rock salt Al0.75Sc0.25N with Mg on 4.17% of the cation sites and Hf on 4.17% of the cation sites, stress-free, one quasi-random Al32Sc12Hf2Mg2N48 cell by r²SCAN+rVV10 → effective coordination number around Hf 5.9, average first-shell bond length of Hf 2.139 Å, effective coordination number around N 5.8, average first-shell bond length of N 2.093 Å